Calculations on the gas-phase oxidative-addition pathway from RhCl(CO) + Si2H6 to Rh(SiH3)2Cl(CO) with r2SCAN-D4 on a saddle from the learned potential OrbMol-v2 (remark: not checked against measurements; DFT didn't confirm this saddle) yield a transition-state electronic energy relative to the separated reactants (triplet path, step 2 of 2) of -72.0 kJ/mol. With HSE06 on r2SCAN geometries, we obtain for an O atom (bonded to 2 In, 1 Ga and 1 Zn; 3.83 Å from the defect) at interstitial H (charge -1; as a hydroxyl; nearest metals Zn at 2.3 Å, Ga at 2.3 Å, Ga at 2.5 Å, Ga at 2.6 Å and Zn at 2.9 Å) in amorphous InGaZnO4 (remark: such values missed their lab check; a learned potential made the glass; it may ionize in a larger cell; metals trap two of the electrons, and in HSE06 such forms are almost never as stable as charge +1; the sign means little, as η is near 1) a quadrupole coupling C_Q of ¹⁷O of 2.07 MHz. With r2SCAN + Boltzmann transport with a constant relaxation time, we obtain for hexagonal Laves phase Ir2Mg (r2SCAN-relaxed structure) (remark: this method missed its lab check on Hall coefficients for a constant mean free path) an ordinary weak-field Hall coefficient at 295 K (negative if electron-like) (field along a) of 1.92 ×10⁻¹⁰ m³/C, an ordinary weak-field Hall coefficient at 295 K (negative if electron-like) (field along c) of 5.12 ×10⁻¹⁰ m³/C and an ordinary weak-field Hall coefficient at 295 K (negative if electron-like) (averaged over directions) of 2.99 ×10⁻¹⁰ m³/C. With optB88-vdW//rev-vdW-DF2, we obtain for c-[CCHCHCHCH] adsorbed on Mo3Si(110) with Si termination (remark: the same calculation in rev-vdW-DF2 missed its lab check) a formation energy (against CH4(g) and H2(g)) of 5.26 eV. Calculations on a free-standing (001) film of 6 cation layers cut from polar orthorhombic (Pca21) ZrO2 (polar axis c, with 1 × (Cl⁻ added on the positive face and H⁺ added on the negative face) per 27 Å² cell) with LDA on r2SCAN+rVV10 geometries (remark: not checked against measurements; rough, as the bare film leaves this phase) yield an energy change from the bare film (per pair of charges put on the faces, taking up HCl, negative if favorable) of -2.556 eV. Calculations on the gas-phase dissociative electron attachment e⁻ + TaMeCl3 → TaCl3⁻ + CH3 with ωB97M-V//ωB97X-D3(BJ) (remark: not checked against measurements; a ground state's spin is unsure) yield a thermochemical threshold energy at 0 K of 1.52 eV. With transition-state theory on ωB97M-V//r2SCAN+rVV10 with a CCSD(T) cluster correction, we obtain for the reaction O-AlMe2* + N2H4 → O-AlMe(NHNH2)* + CH4 (co-reactant's ligand exchange; following O-H* + AlMe3 → O-AlMe2* + CH4; the grafted Al is bonded to one O and one OH of the surface) on OH-terminated α-cristobalite SiO2(101), 4.9 single SiOH/nm² (A = 1.63 nm² per surface cell) (remark: r2SCAN+rVV10 missed its lab check on barriers) a log10 of the rate constant of crossing the barrier in s⁻¹ (from the adsorbed state, 100 °C) of -1.4, a log10 of the rate constant of crossing the barrier in s⁻¹ (from the adsorbed state, 200 °C) of 1.4, a log10 of the rate constant of crossing the barrier in s⁻¹ (from the adsorbed state, 300 °C) of 3.2 and a log10 of the rate constant of crossing the barrier in s⁻¹ (from the adsorbed state, 400 °C) of 4.5. Calculations on the elementary step Ta(CH3O)3(NH2)* → Ta(CH3OH)(CH3O)2(NH)* on the N termination of ε-TaN(10-11) with harmonic transition-state theory on optB88-vdW//rev-vdW-DF2 (remark: the same calculation in rev-vdW-DF2 missed its lab check on barriers) yield a log10 of the forward rate constant in s⁻¹ (200 °C) of 1.6, a log10 of the forward rate constant in s⁻¹ (300 °C) of 3.7, a log10 of the forward rate constant in s⁻¹ (400 °C) of 5.2 and a log10 of the backward rate constant in s⁻¹ (300 °C) of 10.1. Calculations on the reaction Mo(CO)6 → Mo(CO)5* + CO at a full inhibitor layer of aniline (bound by aniline + OH* → C6H6N* + H2O; 4.5 per nm²) on amorphous Al2O3 with 7.2 OH per 100 Å² of surface (1.11 nm² surface unit cell, gas-phase pressure of 10 Pa) with transition-state theory on optB88-vdW//r2SCAN+rVV10 (remark: not checked against measurements; from a constrained structure, not a true saddle; one patch of a glass that a learned potential made; the slab has a lower form; with estimated vibrations) yield a log10 of the rate constant of the reaction from the adsorbed state in s⁻¹ (250 °C) of -62.7. With ωB97M-V/SMD//B3LYP-D4, we obtain for the aqueous reaction H2O + Nb(O)(OH)2(NHNb(O)(OH)2) → Nb(O)(OH)2(NH2) + Nb(O)(OH)3 (undissociated molecules at 1 mol/L in pure water, no explicit solvent) (remark: checked against only a few measurements) a Gibbs energy of reaction at 25 °C of -62.0 kJ/mol and an electronic energy of reaction of -50.3 kJ/mol. Calculations on [In(NH2OH)3(H2O)3]3+ in water (octahedral, singlet, ligand bound by 3 O on N, protonated at amine N ×3; ligand, in any protonation state: hydroxylamine) with ωB97M-V/SMD//B3LYP-D4 with no outer waters yield an intrinsic atomic orbital charge on In of 1.62 e, a mean intrinsic atomic orbital charge per NH2OH ligand of 0.27 e, a mean intrinsic atomic orbital charge per water ligand of 0.19 e and an intrinsic atomic orbital charge on the most positive H of 0.446 e. With rev-vdW-DF2, we obtain for an ordered monolayer of the alkyne C14H26 (R-C≡CH → RCC* + ½ H2, R = dodecyl) on pristine (0001) facet of Co (2-molecule cell, 5.44 molecules/nm²) a number of gauche bonds in the tails of 0 per cell, a mean number of bonds to the surface of 6 per molecule and a mean bond length from the molecule's C to the surface's Co of 2.00 Å. With r2SCAN+rVV10, we obtain for the reaction N-H* + SiMe3(NEt2) → N-SiMe3* + HNEt2 (SiMe3(NEt2) = (diethylamino)trimethylsilane) on amorphous Si3N4 with surface densities of 4.3 NH2 and 4.3 NH per nm² (A = 1.16 nm² per cell) (remark: one patch of a glass that a learned potential made; the slab has a lower form) a H-N distance at the transition state (a bond that the reaction forms) of 1.05 Å, a Si-N distance at the transition state (a bond that the reaction forms) of 2.27 Å, a N-H distance at the transition state (a bond that the reaction breaks) of 1.76 Å, a Si-N distance at the transition state (a bond that the reaction breaks) of 1.93 Å, a lower bound on the transition state's imaginary frequency of 91 cm-1 and a zero-point correction to the transition-state energy (relative to the separated reactants) of 0.10 eV. With RPBE//rev-vdW-DF2, we obtain for the reaction cyclo[C(CHCH2)CCHCHCH]* → cyclo[C(CH)CCHCHCH]* + CH2* on Si-terminated IrSi(011) (axes b < a < c) an activation barrier from the adsorbed reactant of 1.21 eV. With r2SCAN+rVV10, we obtain for 4L-WS2 in the AbA-BcB-CbC-BcB configuration (site letters run upward through the stack, cations lowercase and anions uppercase) (remark: not checked against measurements) a mean electrostatic potential at layer 2's atoms minus layer 1's (from the bottom) of -47.0 mV, an electron transfer upward from layer 1 to layer 2 of 1.62 ×10¹² cm⁻², a mean electrostatic potential at layer 3's atoms minus layer 2's (from the bottom) of -0.6 mV, an electron transfer upward from layer 2 to layer 3 of -0.02 ×10¹² cm⁻², a mean electrostatic potential at layer 4's atoms minus layer 3's (from the bottom) of -6.9 mV and an electron transfer upward from layer 3 to layer 4 of 0.06 ×10¹² cm⁻². Calculations on the gas-phase dissociative electron attachment e⁻ + YEtCl2 → YEtCl + Cl⁻ with r2SCAN-D4//ωB97X-D3(BJ) (remark: not checked against measurements) yield a thermochemical threshold energy at 0 K of 1.96 eV. Calculations on an In atom (neighbours O at 2.10, 2.19, 2.23, 2.27, 2.31, 2.49 and 2.62 Å; nearest metal Ga at 3.13 Å; 4.01 Å from the defect) at an O vacancy (charge +1; the missing O was bonded to 2 In and 1 Ga; nearest metals Ga at 2.0 Å, In at 2.1 Å, In at 2.2 Å, Ga at 3.7 Å and In at 3.7 Å) in amorphous oxide of In and Ga in the atomic ratio 1:1 with HSE06 on r2SCAN geometries (remark: a learned potential made the glass; this form is never the stable one in HSE06) yield a net s spin on the atom (in its PAW sphere) of 0.003 electrons, a net p spin on the atom (in its PAW sphere) of 0.000 electrons and a net d spin on the atom (in its PAW sphere) of 0.000 electrons. With transition-state theory on r2SCAN+rVV10, we obtain for the reaction Si-H + H2O → Si-OH + H2 of one molecule with one Si-H bond in a-SiN:H ([H] = 20 at.%, cell composition Si44N62H26) (scissile bond 1.48 Å, one site picked for a low-lying TS, Si reaction center bound to 1 H and 3 N, departing H bound to 1 Si) (remark: not checked against measurements; the glass is a bond-switching model; other bonds change too; may be several orders of magnitude too high; no tunnelling or back reaction) a log10 of the rate constant in s⁻¹ (once the molecule is beside the bond, 25 °C) of -15.8 and a log10 of the rate per bond in s⁻¹ (in equilibrium with the gas at 1 bar, 25 °C) of -15.8. With harmonic transition-state theory on optB88-vdW//rev-vdW-DF2, we obtain for *CH2CH → *C2H2 + *H on the Al/Rh-terminated RhAl(110) facet (remark: the same calculation in rev-vdW-DF2 missed its lab check on barriers) a log10 of the forward rate constant in s⁻¹ (200 °C) of 6.5, a log10 of the forward rate constant in s⁻¹ (300 °C) of 7.6, a log10 of the forward rate constant in s⁻¹ (400 °C) of 8.4 and a log10 of the backward rate constant in s⁻¹ (300 °C, per site at unit coverages) of 3.7. Calculations on an (010)-oriented 180° domain boundary in polar orthorhombic HfO2, space group Pca2_1 (at +1% biaxial strain transverse to the polar axis, keeping the tetragonal pattern with the polar layers in register) with r2SCAN+rVV10 (remark: not checked against measurements) yield a wall energy of 370.2 mJ/m², a barrier for the whole wall to move one step (with oxygen staying in its cation tetrahedron) of 95.4 mJ/m², a field that removes the barrier for the whole wall to move at 0 K (with oxygen staying in its cation tetrahedron) of 5.5 MV/cm, a change in polarization across the wall (with oxygen staying in its cation tetrahedron) of 101.3 μC/cm² and an expansion across the wall of 9 pm. Calculations on a lone Ir adatom on W-terminated WC(0001) with nothing else adsorbed with transition-state theory on RPBE with r2SCAN+rVV10's prefactor (remark: the same calculation in r2SCAN+rVV10 missed its lab check on barriers) yield a rate per path of hopping in the easiest direction (25 °C) of 0.18 s⁻¹, a rate per path of hopping in the easiest direction (100 °C) of 78 s⁻¹, a rate per path of hopping in the easiest direction (250 °C) of 81000 s⁻¹ and a rate per path of hopping in the easiest direction (400 °C) of 3.8e+06 s⁻¹. With r2SCAN + a Boltzmann size-effect model, we obtain for D022-TiGa3 (I4/mmm) ((110) top surface, current along [1-11], single crystal with fully diffuse surfaces) (remark: not checked against measurements; its bulk resistivity comes from a calculation that missed its lab check) a square-wire resistivity at 295 K (5 nm wide) of 41.9 μΩ cm, a square-wire resistivity at 295 K (10 nm wide) of 26.9 μΩ cm and a square-wire resistivity at 295 K (20 nm wide) of 19.3 μΩ cm. With r2SCAN, we obtain for an In atom (neighbours O at 2.14, 2.16, 2.17 and 2.27 Å; H at 1.79 Å; nearest metal Ga at 2.98 Å; 1.79 Å from the defect) at an O vacancy holding two H (charge +2; as one H on metal and a hydroxyl; the missing O was bonded to 2 In and 1 Zn; nearest metals In at 1.9 Å, Zn at 2.3 Å, In at 2.6 Å, Ga at 2.9 Å and Ga at 3.3 Å) in amorphous In-Ga-Zn oxide (In:Ga:Zn = 3:2:1) (remark: not checked against measurements; a learned potential made the glass; without the cell's charged background, about 0.2 eV higher per unit of positive charge; with the core hole its sign may differ) an initial-state In 1s binding-energy shift (relative to its element's mean in the defect-free film) of 0.76 eV and an initial-state In 1s binding-energy shift (relative to the same atom without the defect) of 0.26 eV. With ωB97X-D3(BJ), we obtain for gaseous TiCpMe3 (name: (cyclopentadienyl)trimethyltitanium) a zero-point energy of 5.167 eV. Calculations on the reaction Mg* + 2 Cl* + HNMe2(g) → Mg vacancy + MgCl(NMe2)(g) + HCl(g) at a top Mg atom (originally bonded to 5 Cl) on (10-14) MgCl2 (surface area of 1.56 nm² per cell) with RPBE//r2SCAN+rVV10 (remark: r2SCAN+rVV10 missed its lab check on which materials etch) yield an overall reaction energy per atom removed of 3.57 eV. With PBEsol, we obtain for Cu at the coincidence interface of Ir(111) with Ta-terminated WC-type TaN(0001) (one solute atom per 1.02 nm², matched at 16:13 surface cells, rotated by 13.9°, TaN strained by 2.7% and 2.7%) (remark: the same calculation in r2SCAN missed its lab check; an idealized interface, with no sites tried inside the TaN; the conductor would break within itself first) a Rice-Wang change in the work of separation per solute atom (negative if embrittling) (solute on the TaN fracture surface) of -0.37 eV. With one-shot HSE06 on r2SCAN+rVV10 orbitals and geometries, we obtain for a free-standing (111)-cut slab of Pbca TiO2 (brookite) containing 3 layers of metal atoms (hkl relative to a 9.2 Å × 5.4 Å × 5.1 Å cell, unpassivated) (remark: not checked against measurements) a surface energy (mean of both faces) of 0.85 J/m2. With r2SCAN on HSE06 geometries, we obtain for interstitial W in diamond cubic Si (Fd-3m) (charge +1, spin 1/2, about C3v symmetry, nucleus: Si with 4 Si at 2.36 to 2.47 Å and 1 W at 2.73 Å, 2.73 Å from the atom with the most spin, mean of 3 alike) (remark: sensitive to the k-mesh) a net spin on the atom (in its Voronoi cell) of 0.065 electrons. With r2SCAN+rVV10, we obtain for layered hexagonal (held flat) GaN with Li on 12.5% of the cation sites and Nb on 12.5% of the cation sites (stress-free, one quasi-random Ga36Li6Nb6N48 cell) a volume per cation site of 22.59 Å³ and a c/a ratio of 1.391. Calculations on an O DB with two Hf back bonds near the amorphous HfO2/monolayer WSe2 interface (1.4 Å into the a-HfO2 from interface 2) with HSE06+D3(BJ) (remark: one site in one model; shallow levels aren't counted) yield a stable charge across the gap of monolayer WSe2 of -1 e. Calculations on the gas-phase dissociative ionization e⁻ + GaCl(OH) → GaCl⁺ + OH + 2 e⁻ with PBE0-D3(BJ)//ωB97X-D3(BJ) (remark: not checked against measurements) yield a thermochemical threshold energy at 0 K of 11.85 eV. With scalar-relativistic LDA, we obtain for a pair of neutral Kr and Cs atoms in vacuum (lowest electronic state found, relative to the separated-atom limit) (remark: not checked against measurements) an interaction energy (3.5 Å apart) of -0.024 eV and an interaction energy (3.75 Å apart) of -0.045 eV.